Calculated properties

With PBEsol+DMFT, we obtain for substitutional gold on the iron site (Au_Fe) (site 2 of 2) in orthorhombic iron disilicide (1 in 8) a largest long-lived d-shell local moment in the paramagnetic state of 0.236 μ_B and a largest instantaneous d-electron local moment of 1.567 μ_B. Calculations on the (1 0 0) surface of ScNiAlN (scandium nickel aluminum nitride) [P4/nmm, no. 129] (9.9 Å film) with hybrid DFT (HSE06) yield a calculated energy band gap of 0.00 eV. With DFT (r2SCAN), we obtain for a (10-10) thin film of Mg-Rh-Cu-In compound Mg3RhCu2In3 (about 13 Å thick (on the ordered crystal's own axes)) a density of states within about 0.2 eV of the Fermi energy of 0.355 states/eV per atom. Calculations on Ni8Au3 [C2/m] with EAM (force field) yield an isotropic shear modulus μ (Hill approximation) of 44.13 GPa, a Hill-averaged Young's modulus of 120.0 GPa, a frequency of the highest optical mode at Γ in the computed cell of 263.9 1/cm, a Poisson's ratio ν_H in the Hill approximation of 0.359, a polycrystalline longitudinal sound velocity of 3.975 km s⁻¹ and a polycrystalline shear wave velocity of 1.863 km s⁻¹. Calculations on the (1 1 0) surface of W-Cr-Fe-Al compound WCrFeAl [F-43m, no. 216] (4.1 Å film) with hybrid DFT (HSE06) (remark: doubtful) yield a work function φ of 4.95 eV. Calculations on the (0 1 0) In3AlN3P surface [Cm, no. 8] (7.1 Å film) with DFT (PBEsol) yield an electron affinity of 4.04 eV. Calculations on substitutional indium on the aluminum site (In_Al) (next to 4 Co and 4 Fe) in Fe-Co-Al compound Fe3CoAl4 [P4/mmm, no. 123] (1 in 16) with DFT (PBEsol) yield a unit-cell parameter a of 2.857 Å, a lattice parameter c of 11.44 Å, an average bond length at the dopant site (8 nearest neighbors) of 2.552 Å and a change in average atomic volume of 1.921 %. With BEEF-vdW, we obtain for the (1 1 0) Heusler ZrNi2Sn surface (4.4 Å film) a work function φ of 4.27 eV. Calculations on full-Heusler NbNi2Sn with DFT-LDA yield a density of states within about 0.4 eV of the Fermi energy of 0.741 states/eV per atom. With hybrid DFT (HSE06), we obtain for Ag2Ga2SSe3 [C2, no. 5] a median photon energy of the optical transitions of 6.123 eV. Calculations on substitutional antimony on the nickel site (Sb_Ni) in LiNbO3-type nickel titanate (1 in 8) with r2SCAN+rVV10 (remark: not the ground state) yield a net spin magnetic moment per cell of 13 μ_B and a maximum site-projected spin moment of 1.627 μ_B. Calculations on substitutional gallium on the zinc site (Ga_Zn) in Ba-Ni-Zn compound BaNi3Zn2 [P6/mmm, no. 191] (16.7% Ga) with hybrid DFT (HSE06) yield a density of states within about 0.4 eV of the Fermi energy of 0.321 states/eV per atom. With DFT (PBEsol), we obtain for the (001) surface of TiTa2Nb6 [C2/m] (5.0 Å film) a work function φ of 3.81 eV. With TASK, we obtain for the (1 0 0) cesium tetrabromogallate surface [Pnma, no. 62] (12.2 Å film) a calculated energy band gap of 5.12 eV. With r2SCAN+D3(BJ), we obtain for a neutral aluminum self-interstitial (Al_i) in Ga2AlP3 (gallium aluminum phosphide) [Cm, no. 8] (36-atom cell, from the pure elements) (remark: doubtful: it includes the strain energy of another functional's geometry) a defect formation energy of 4.24 eV. With hybrid DFT (HSE06), we obtain for the (010) surface of MgZn2SSe2 [Imm2] (10.0 Å film) a surface energy σ of 0.45 J/m2. Calculations on substitutional nitrogen on the sulfur site (N_S) (site 3 of 3) in TeS [P1, no. 1] (1 in 12) with hybrid DFT (HSE06) (remark: doubtful: a missing or small moment may come from starting with too little spin, or none) yield a calculated maximum gap around the Fermi energy of 0.762 eV, a calculated electronic gap between occupied and empty levels of 0.000 eV, a net spin magnetic moment per cell of 0.000 μ_B and a maximum site-projected spin moment of 0.000 μ_B. With DFT (PBEsol), we obtain for CaRu4Ge6 (calcium ruthenium germanide) [I-42m, no. 121] a unit-cell parameter a of 6.452 Å, a lattice parameter c of 9.114 Å, a mass per unit volume of 7.705 g cm⁻³, an average nearest-neighbor distance of 2.459 Å and a minimum interatomic distance of 2.362 Å. With DFT (r2SCAN), we obtain for the (0 1 0) Al2NP surface [Cm, no. 8] (3.5 Å film) a surface energy σ of 0.76 J/m2. With hybrid DFT (HSE06), we obtain for the (10-10) surface of CoSnF6 (cobalt tin fluoride) [R-3, no. 148] (6.0 Å film) a maximum site-projected spin moment of 2.697 μ_B. With WC, we obtain for the (1 1 0) surface of Ca-Y-Pt compound CaYPt2 [P4/mmm, no. 123] (12.2 Å film) (remark: doubtful: it includes the strain energy of another functional's geometry) a surface energy σ of 1.07 J/m2. Calculations on a (001) thin film of vanadium tetraphosphide (about 8 Å thick, with Sb for the outermost P) with DFT (r2SCAN) yield a work function φ of 4.75 eV. With DFT (r2SCAN), we obtain for substitutional platinum on the nickel site (Pt_Ni) (next to 12 Ni) in Ni-Sn compound Ni7Sn [Fm-3m, no. 225] (1 in 28) (remark: doubtful) a net spin magnetic moment per cell of 14.34 μ_B. Calculations on NaSr2LaS4 (sodium strontium lanthanum sulfide) [P2/m, no. 10] with HISS yield a calculated maximum gap around the Fermi energy of 2.980 eV and a calculated electronic gap between occupied and empty levels of 2.980 eV. Calculations on the (1 0 1) surface of Ca-Cu-Zn compound CaCu4Zn2 [I4/mmm, no. 139] (11.7 Å film) with DFT (PBEsol) (remark: doubtful) yield a density of states within about 0.2 eV of the Fermi energy of 0.319 states/eV per atom. With DFT (PBEsol), we obtain for the (1 0 0) Cs2RbNbOF5 surface [I4mm, no. 107] (13.3 Å film) (remark: doubtful: the average over energy may be far from the value at the Fermi level itself, and can even change the other way) a density of states within about 0.2 eV of the Fermi energy of 0.614 states/eV per atom. With DFT (PBEsol), we obtain for Zr2Zn3 [Cmcm] an enthalpy of formation of -0.28 eV/atom. Calculations on the Ag-Cu-Al compound AgCu2Al4 [I4mm, no. 107] with EAM (force field) yield an isotropic shear modulus μ (Hill approximation) of 36.29 GPa, a Hill-averaged Young's modulus of 97.79 GPa, an elastic stiffness c11 of 163.6 GPa, an elastic stiffness c12 of 71.64 GPa, an elastic stiffness c13 of 91.89 GPa and an elastic stiffness c33 of 125.0 GPa. With HSE12s, we obtain for a (010) thin film of Rh-Cu compound RhCu5 (about 7 Å thick) a calculated energy band gap of 0.00 eV. Calculations on the (1 0 0) surface of Ca-La-Ir compound Ca2LaIr [Pnma, no. 62] (11.3 Å film) with hybrid DFT (HSE06) yield a work function φ of 2.96 eV. Calculations on substitutional nickel on the aluminum site (Ni_Al) in Ba-Sr-Pd-Al compound BaSrPdAl [R3m, no. 160] (1 in 7) with PET-OMat-S (machine-learned potential) yield a substitution energy of 0.52 eV. With BEEF-vdW, we obtain for Sn substituting for Mo in MgMoN2 [P63/mmc] (1 in 8) (remark: doubtful: it includes the strain energy of another functional's geometry) a substitution energy of 6.01 eV.